Simulation summary

crystal, system, functional, remark, result
clean W(110) surface, "bis(ethylbenzene)molybdenum adsorbed on a full inhibitor layer of butylphosphonic acid (bound by BuPO3H2 → PC4H10O3* + ½ H2; 5.4 per nm²), less one molecule per cell,, 1.48 nm² cell", transition-state theory on optB88-vdW//r2SCAN+rVV10, not checked against measurements; the reference layer relaxed to a lower form; with estimated vibrations, log10(k_des/s⁻¹) for molecular desorption at 150 °C 9.8; log10(k_des/s⁻¹) for molecular desorption at 250 °C 11.5; log10(k_des/s⁻¹) for molecular desorption at 350 °C 12.6
clean Cu(111) surface, "tetrakis(tert-butoxo)hafnium adsorbed on a full inhibitor layer of acetic acid (bound by AcOH → C2H3O2* + ½ H2; 6.7 per nm²), less one molecule per cell,, 1.48 nm² cell", transition-state theory on r2SCAN+rVV10, not checked against measurements; with estimated vibrations, log10(k_des/s⁻¹) for molecular desorption at 150 °C 12.3
amorphous SiO₂ with 4.1×10¹⁴ OH/cm², "tetrakis(dimethylamido)hafnium adsorbed on a full inhibitor layer of bis(dimethylamino)dimethylsilane (bound by SiMe2(NMe2)2 + H* → SiC4H12N* + C2H7N; 2.1 per nm²), 1.45 nm² cell", transition-state theory on HSE06-D3(BJ)//r2SCAN+rVV10, not checked against measurements; one patch of a glass that a learned potential made; the slab has a lower form; with estimated vibrations, log10(k_des/s⁻¹) for molecular desorption at 150 °C 11.4; log10(k_des/s⁻¹) for molecular desorption at 250 °C 12.9
clean Ru(0001) surface, "HfCl4 adsorbed on a full inhibitor layer of trimethylamine (bound by NMe3 → C3H8N* + ½ H2; 3.2 per nm²), 1.57 nm² cell", transition-state theory on optB88-vdW//r2SCAN+rVV10, not checked against measurements; it binds more strongly between the inhibitors; rates may be too high at low temperature; with estimated vibrations, log10(k_des/s⁻¹) for molecular desorption at 150 °C 10.6; log10(k_des/s⁻¹) for molecular desorption at 250 °C 11.7; log10(k_des/s⁻¹) for molecular desorption at 350 °C 12.5